DFT results

[PET-MAD-S 1.6 (machine-learned potential)] ordered Ta1.75Nb0.25Au [I4mm, no. 107]: polycrystalline shear wave velocity = 1.790 km s⁻¹, Debye temperature from elastic constants = 230.1 K
[MACE-MPA-0 (machine-learned potential)] ZrScCo4Al2 [P4/mmm]: polycrystalline shear wave velocity = 3.185 km s⁻¹, Debye temperature from elastic constants = 443.6 K
[PET-OMAD-S (machine-learned potential)] Ta6NbHfC4 [Cm, no. 8]: polycrystalline shear wave velocity = 2.708 km s⁻¹, Debye temperature from elastic constants = 374.5 K
[DFT-r2SCAN] Al2SiGeO6 [P31m, no. 157]: polycrystalline shear wave velocity = 4.836 km s⁻¹, Debye temperature from elastic constants = 715.4 K
[DFT-PBEsol] GaIn4P4As [I-4m2, no. 119]: polycrystalline shear wave velocity = 2.622 km s⁻¹, Debye temperature from elastic constants = 298.5 K
[DFT-PBEsol] Cs4ClF3 [Pm-3m]: polycrystalline shear wave velocity = 1.454 km s⁻¹, Debye temperature from elastic constants = 153.8 K
[Stillinger-Weber (force field)] HgCd3S2SeTe [Amm2, no. 38]: polycrystalline shear wave velocity = 2.132 km s⁻¹, Debye temperature from elastic constants = 233.7 K
[DFT-PBEsol] Sn3Co4Mn4Ti4Ge [P-43m, no. 215]: polycrystalline shear wave velocity = 3.530 km s⁻¹, Debye temperature from elastic constants = 497.1 K
[DFT-r2SCAN] AgAl2In3Se8 [P-4]: polycrystalline shear wave velocity = 1.835 km s⁻¹, Debye temperature from elastic constants = 202.3 K
[DFT-PBEsol] Ga5P4Sb [Cm]: polycrystalline shear wave velocity = 3.213 km s⁻¹, Debye temperature from elastic constants = 381.2 K
[PET-OMat-S (machine-learned potential)] AlMgAu4Pd6 [Amm2, no. 38]: polycrystalline shear wave velocity = 1.588 km s⁻¹, Debye temperature from elastic constants = 211.6 K
[SevenNet-0 (machine-learned potential)] Lu3ScNi2Ga2 [I4mm]: polycrystalline shear wave velocity = 1.516 km s⁻¹, Debye temperature from elastic constants = 190.5 K
[MACE-MPA-0 (machine-learned potential)] HfBi2SrS5O [P1, no. 1]: polycrystalline shear wave velocity = 1.576 km s⁻¹, Debye temperature from elastic constants = 178.7 K
[PET-OMAD-S (machine-learned potential)] Ta2NbMo9 [Immm]: polycrystalline shear wave velocity = 2.689 km s⁻¹, Debye temperature from elastic constants = 358.4 K
[DFT-r2SCAN] AlGa3NPAs2 [Cm]: polycrystalline shear wave velocity = 3.486 km s⁻¹, Debye temperature from elastic constants = 434.2 K
[PET-OMat-S (machine-learned potential)] Ti8Mo4Ni3Rh [Pm-3m]: polycrystalline shear wave velocity = 3.090 km s⁻¹, Debye temperature from elastic constants = 420.3 K
[PET-MAD-S 1.6 (machine-learned potential)] ordered Hf1.5Ti1.5Si2 [Amm2, no. 38]: polycrystalline shear wave velocity = 3.364 km s⁻¹, Debye temperature from elastic constants = 433.9 K
[DFT-PBEsol] ordered In0.5Al0.5Se [Pmn21, no. 31]: polycrystalline shear wave velocity = 2.031 km s⁻¹, Debye temperature from elastic constants = 232.9 K
[PET-OMAD-S+D3(BJ) (machine-learned potential)] CdMg3SeTe3 [Amm2, no. 38]: polycrystalline shear wave velocity = 1.488 km s⁻¹, Debye temperature from elastic constants = 160.2 K
[SevenNet-l3i5 (machine-learned potential)] Mo4Zr3HfSi4 [Pm, no. 6]: polycrystalline shear wave velocity = 2.640 km s⁻¹, Debye temperature from elastic constants = 343.8 K
[DFT-r2SCAN] ZnHg2BeSeTe3 [Pm, no. 6]: polycrystalline shear wave velocity = 1.736 km s⁻¹, Debye temperature from elastic constants = 189.2 K
[HSE03+SOC] CuBSTe [I212121, no. 24]: polycrystalline shear wave velocity = 2.837 km s⁻¹, Debye temperature from elastic constants = 360.4 K
[DFT-PBEsol] W9VNb2 [Immm, no. 71]: polycrystalline shear wave velocity = 2.798 km s⁻¹, Debye temperature from elastic constants = 371.7 K
[MACE-MPA-0 (machine-learned potential)] Sr6SiGeN6 [R3, no. 146]: polycrystalline shear wave velocity = 2.885 km s⁻¹, Debye temperature from elastic constants = 358.6 K
[Stillinger-Weber (force field)] Zn6Cd4Se3STe6 [Cm, no. 8]: polycrystalline shear wave velocity = 2.092 km s⁻¹, Debye temperature from elastic constants = 230.2 K
[Stillinger-Weber (force field)] Hg8SeS3Te4 [C2, no. 5]: polycrystalline shear wave velocity = 1.444 km s⁻¹, Debye temperature from elastic constants = 156.5 K
[SevenNet-0 (machine-learned potential)] Ba4In4AsP3 [Pm]: polycrystalline shear wave velocity = 1.654 km s⁻¹, Debye temperature from elastic constants = 173.4 K
[DFT-r2SCAN] In2Ga2N3As [Cm]: polycrystalline shear wave velocity = 2.798 km s⁻¹, Debye temperature from elastic constants = 369.6 K
[MACE-MPA-0 (machine-learned potential)] Li4K2SbAs [Pmm2, no. 25]: polycrystalline shear wave velocity = 2.273 km s⁻¹, Debye temperature from elastic constants = 254.6 K
[SevenNet-0+D3(BJ) (machine-learned potential)] Cu4Ge2SeS5 [P1]: polycrystalline shear wave velocity = 1.921 km s⁻¹, Debye temperature from elastic constants = 244.7 K
[PET-OMAD-S (machine-learned potential)] Zn8Au3AgZr4 [Imm2, no. 44]: polycrystalline shear wave velocity = 2.111 km s⁻¹, Debye temperature from elastic constants = 277.0 K
[DFT-PBEsol] FeMn4Ta5 [P4/mmm, no. 123]: polycrystalline shear wave velocity = 2.776 km s⁻¹, Debye temperature from elastic constants = 385.2 K